Ca$_{5}$Mn$_{3}$O$_{24}$Ti$_{5}$Y$_{3}$ [P1, No. 1]
functional: r²SCAN+U
G: 78 GPa
Young modulus: 204 GPa

MgSbTb [P4/nmm, No. 129]
functional: r²SCAN+rVV10
calculated density: 6.55 g/cm^3
energy relative to the most stable decomposition products: 148 meV per atom
density of states at the Fermi level: 0.38 per eV per atom

AlLiMgSe$_{3}$ [Cm, No. 8], interstitial H
functional: the study of a defect (r²SCAN, against HSE06's band edges)
defect formation energy for a midgap Fermi level, minimized over the allowed atomic chemical potentials: 1.71 eV

sulvanite-type Cu3VTe4 [P-43m], neutral Te vacancy, Te-rich
functional: r²SCAN+rVV10
formation energy E$_{f}$: 3.5 eV

Ge$_{2}$LaMn [Cmcm, No. 63]
functional: r²SCAN
ΔE for the lowest-energy site swap of two unlike atoms: 1.39 eV

AlGeP [P3m1, No. 156]
functional: HSE06
calculated minimum vertical gap between the valence and conduction bands: 1.78 eV
calculated electronic band gap E$_{g}$ with SOC included: 1.17 eV

Hf2Ni3Al5 [Cmc21], (131) surface, no spin
functional: r²SCAN
surface energy γ: 2.1 J/m^2

As$_{2}$Ba$_{2}$Cd [Ibam, No. 72]
functional: r²SCAN
E$_{form}$: -1.1 eV/atom

Ga$_{3}$Th$_{2}$Zn (110) surface [Fmmm, No. 69]
functional: r²SCAN+rVV10
surface energy γ: 1.6 J/m^2

GaHf23N12 [Pmm2]
functional: r²SCAN
cell volume per atom: 15 Å³ per atom

CuGaTe$_{4}$Zn$_{2}$ [I$\bar{4}$2m, No. 121], Tl substitutional on Zn
functional: r²SCAN, against HSE06's band edges
donor level below the CBM: 0.63 eV
acceptor level position above E$_{v}$: 1.23 eV
trap depth of the deepest defect level, relative to the nearest band edge: 0.63 eV

B2 MnNi
functional: r²SCAN
E$_{form}$: -0.3 eV/atom

Al$_{4}$Ba$_{6}$O$_{15}$Sc$_{2}$ [P2/c, No. 13]
functional: r²SCAN
bulk modulus K: 107 GPa

CaO$_{6}$U$_{2}$ [Immm, No. 71]
functional: HSE06
calculated minimum vertical gap between the valence and conduction bands: 2.56 eV

BiIn$_{2}$Te$_{4}$ [I4/m, No. 87]
functional: r²SCAN+rVV10
remark: with most of the surface rearranged
elongation of the Wulff shape: 1.256
Wulff shape flatness: 1
Wulff-shape surface energy Σγ_hkl A$_{hkl}$/ΣA_hkl: 0.34 J/m^2
formation energy ΔE$_{f}$ for a 5 nm crystallite: -0.200 eV/atom
degree of sphericity of the equilibrium crystal habit: 0.94

CaNi$_{2}$Si [P6$_{3}$/mmc, No. 194]
functional: r²SCAN
net spin moment: 0.0 μB per atom

InSb$_{2}$Te$_{4}$ [R$\bar{3}$m, No. 166]
functional: vdW-DF3-opt2
net spin moment: 0.0 μB per atom

Al$_{2}$CaPt [Cmcm, No. 63]
functional: r²SCAN
calculated density: 6.01 g/cm^3
energy relative to the most stable decomposition products: -24 meV per atom
atomization energy per atom: 4.67 eV/atom
density of states at the Fermi level: 0.38 per eV per atom

Zr2Cr4Si5 [Ibam], (121) surface
functional: r²SCAN
surface energy γ: 2.0 J/m^2

Fe$_{16}$Hf$_{6}$Si$_{7}$ [Fm$\bar{3}$m, No. 225]
functional: r²SCAN
calculated density: 9.31 g/cm^3
energy relative to the most stable decomposition products: 63 meV per atom
atomization energy per atom: 5.42 eV/atom
density of states at the Fermi level: 0.69 per eV per atom

zirconium tungstate (ZrW$_{2}$O$_{8}$) [P2$_{1}$3, No. 198], interstitial Si
functional: r²SCAN, against HSE06's band edges
donor level below the CBM: 0.80 eV
acceptor level position above E$_{v}$: 4.54 eV
trap depth of the deepest defect level, relative to the nearest band edge: 2.18 eV

Rh$_{2}$Te$_{13}$Zr$_{4}$ [C2/m, No. 12]
functional: r²SCAN+rVV10
cell volume per atom: 30 Å³ per atom

MgZrO3 [R-3], (0001) surface
functional: r²SCAN
valence band maximum below the vacuum level: 6.1 eV

CSc$_{3}$Sn [Pm$\bar{3}$m, No. 221]
functional: r²SCAN
surface energy γ of the lowest-energy face in its most stable termination: 0.91 J/m^2
work function Φ for the most stable facet and termination: 3.50 eV

Sr3Be2O5 [P21/c], (10-2) surface
functional: HSE06, as a correction to r²SCAN+rVV10
ionisation energy calculated with HSE06: 5.49 eV
hybrid-functional (HSE06) electron affinity at the most stable facet: -0.03 eV

CuS$_{3}$Ta [Pnma, No. 62]
functional: r²SCAN+rVV10
calculated density: 5.82 g/cm^3
energy relative to the most stable decomposition products: -46 meV per atom
atomization energy per atom: 5.26 eV/atom

O$_{48}$Pb$_{15}$TiZr$_{16}$ [P1, No. 1]
functional: r²SCAN
cell volume per atom: 14 Å³ per atom

BaCu$_{3}$Ni$_{2}$ [Cmcm, No. 63]
functional: r²SCAN
calculated density: 7.49 g/cm^3
energy relative to the most stable decomposition products: 34 meV per atom
atomization energy per atom: 3.81 eV/atom
density of states at the Fermi level: 0.72 per eV per atom

N$_{8}$Y$_{5}$Zr$_{3}$ [R$\bar{3}$m, No. 166], interstitial Se
functional: r²SCAN
remark: with one N atom pushed out of its site
ΔV$_{rel}$(Se_i): 32.3 Å3

Ag$_{5}$Ca$_{6}$Pt [Cmmm, No. 65]
functional: r²SCAN
cell volume per atom: 24 Å³ per atom

ScIr2O6 [P-31m]
functional: r²SCAN
calculated density: 8.56 g/cm^3
energy relative to the most stable decomposition products: 110 meV per atom
atomization energy per atom: 5.52 eV/atom
density of states at the Fermi level: 0.45 per eV per atom

AlN$_{3}$SiSr [P2$_{1}$, No. 4]
functional: HSE06+D3
cell volume per atom: 12 Å³ per atom